Calculated properties

HfS2 (P-3m1) with V on 2.08% of the Hf sites (3.1×10²⁰ cm⁻³), bulk layered crystal, periodic array of neutral dopants, at the undoped r2SCAN+rVV10 lattice, no spin-orbit coupling by LAK on r2SCAN+rVV10 geometries (remark: not checked against measurements) → theoretical mean energy of the majority-spin V d level in the gap (above the valence band edge) 0.70 eV, theoretical bottom of the majority-spin V d level in the gap (above the valence band edge) 0.68 eV, theoretical top of the majority-spin V d level in the gap (above the valence band edge) 0.72 eV, filling of the majority-spin V d level in the gap 0.0 %, share on V of the majority-spin V d level in the gap 80 %